Simulation summary

## Zr2TaSi2 (space group P4/mbm)
DFT-r2SCAN results
bulk modulus: 165 GPa

## Bi2IInS4 (space group C2/m, no. 12), substitutional chlorine on the sulfur site (next to 1 Bi and 2 In), sublattice concentration 1/24
SevenNet-l3i5 (machine-learned potential) results
substitution energy: -0.7 eV

## Cu3F4H2O2 (space group P21/c, no. 14), neutral copper vacancy (site 2 of 2), cell size N_atoms = 44
DFT-PBEsol results
remark: not the ground state; doubtful: the moment doesn't fit the electron count, so bands are partly filled on this k-mesh
net spin moment of the cell: 8.643 μB
largest spin moment on one atom: 0.928 μB

## potassium trifluoromanganate (space group Pnma, no. 62), substitutional cadmium on the manganese site, sublattice concentration 1/8
DFT-r2SCAN results
remark: not the ground state; doubtful: two programs disagree under PBEsol
substitution energy: 1.5 eV

## copper antimonide (CuSb) (space group P21/m, no. 11)
HSEsol results
density of states within about 0.4 eV of the Fermi level: 0.326 states/eV per atom

## ZrTiSn intermetallic (space group I4/mmm, no. 139), (001) facet, 7.8 Å slab
DFT (LDA) results
work function: 3.5 eV

## Zr2IBr5 (space group Amm2), S substituting for I, 1 in 4
r2SCAN+D3(BJ)-ATM results
calculated gap between filled and empty levels: 0.000 eV

## scandium nitride (Sc2N) (space group R-3m, no. 166), (11-20) facet, 6.4 Å slab
DFT-PBEsol results
surface energy: 1.8 J/m²

## diiron trisulfide (space group R-3c, no. 167)
DFT-PBEsol results
density of states within about 0.4 eV of the Fermi level: 0.726 states/eV per atom

## Sr4ZnIn3 (space group P4/mmm), (110) surface, 13.9 Å film
DFT-PBEsol results
density of states within about 0.2 eV of the Fermi level: 0.759 states/eV per atom

## YPt2Al3 intermetallic (space group P-3m1, no. 164), neutral platinum vacancy, cell size N_atoms = 54
DFT-HSE06 results
remark: doubtful
density of states within about 0.4 eV of the Fermi level: 0.305 states/eV per atom

## SrCaSb (space group I4/mmm), (100) surface, 4.8 Å film
HSE12s results
calculated band gap: 0.4 eV

## FeGa intermetallic (space group R-3m, no. 166), substitutional gold on the iron site (site 1 of 3), sublattice concentration 1/13
MACE-MPA-0 (machine-learned potential) results
substitution energy: 1.3 eV

## discandium carbide (space group R-3m, no. 166), neutral carbon vacancy, cell size N_atoms = 36
DFT-r2SCAN results
remark: doubtful: the average over energy may be far from the value at the Fermi level itself, and can even change the other way
density of states within about 0.4 eV of the Fermi level: 0.645 states/eV per atom

## magnesium chromium telluride (MgCr2Te4) (space group I41/amd, no. 141)
PBEsol+DMFT results
largest lasting moment of a d shell in the paramagnet: 3.354 μB
largest instantaneous moment of a d shell: 3.553 μB

## AuBe5-type HfNi5
rVV10 results
magnetic moment: 0.0 μB per atom